Q: What does SG4 give for Ca5MgS6 [#12]?
A: The computed band-gap energy is 2.4 eV.

Q: What does DFT-r2SCAN give for an Al_{i}⁰ center in SrMgAl3 [#119] (pure-element reservoirs, 45-atom supercell) (remark: doubtful)?
A: The formation energy is 2.1 eV.

Task: estimate the r2SCAN+D3(BJ) result for Bi substituting for Ge (4-fold site) in titanite-type CaGe2O5 [C2/c] (1 in 8).
Answer: net magnetic moment of the simulation cell (spin only) 1 Bohr magnetons and maximum local spin moment 0.208 Bohr magnetons

Task: estimate the optB86b-vdW result for Ti8CoRhAl6 [#1].
Answer: near-Fermi-level density of states (DOS, window half-width ≈ 0.4 eV) 0.905 states/eV per atom

Task: estimate the DFT-PBEsol result for a neutral In interstitial in Ca2InBi5 [I4/mmm] (32-atom cell).
Answer: near-Fermi-level density of states (DOS, window half-width ≈ 0.4 eV) 0.476 states/eV per atom

Q: What does DFT-r2SCAN give for Zr3Pt3ZnGa2 [Amm2]?
A: The crystallographic density Dx is 11.20 g/cc, the mean nearest-neighbour distance is 2.684 angstrom, the a-axis length is 3.556 angstrom, the unit cell dimension b is 12.39 angstrom, the c lattice constant is 7.162 angstrom and the mean nearest-neighbour (NN) distance of gallium for a coordination number of 4 is 2.621 angstrom.

Task: estimate the DFT-PBEsol result for AgCuIn4 [Fmmm].
Answer: near-Fermi-level density of states (DOS, window half-width ≈ 0.4 eV) 0.350 states/eV per atom

Task: estimate the DFT-PBEsol result for a Zr_{Ta} center (site 2 of 3) in TiTa5Al2C4 [#164] (1 out of 20).
Answer: near-Fermi-level density of states (DOS, window half-width ≈ 0.4 eV) 0.271 states/eV per atom

Q: What does DFT (LDA) give for TiVO4 [Pmma]?
A: The magnetic moment per atom is 0.2 μB/atom.

Q: What does MS-PBEl give for YSc2Pd4In [#166]?
A: The near-Fermi-level density of states (DOS, window half-width ≈ 0.2 eV) is 0.519 states/eV per atom.

Q: What does DFT-r2SCAN give for the (001) surface of MgScNi [Cmcm] (5.7 Å film)?
A: The WF is 3.6 eV.

Task: estimate the GAM result for a (101) surface slab of Ag6Al (≈9-Å-thick layer, film plane {771} in the underlying cubic frame).
Answer: computed band-gap energy 0.0 eV

Q: What does MACE-MPA-0 (machine-learned potential) give for the (100) surface of Pt2Ni [I4/mmm] (5.4 Å film)?
A: The surface energy γ is 1.9 J m-2.

Q: What does DFT-PBEsol give for CsK2Br3 [#71] (remark: without LO-TO splitting)?
A: The top zone-centre optical mode is 118 cm⁻¹.

Task: estimate the DFT-PBEsol result for the (11-20) surface of CaTlSbCl6 [P312] (3.5 Å film).
Answer: surface energy γ 0.2 J m-2

Task: estimate the r2SCAN+SOC result for the (10-10) surface of RhPd [P-3m1] (9.4 Å film).
Answer: WF 5.1 eV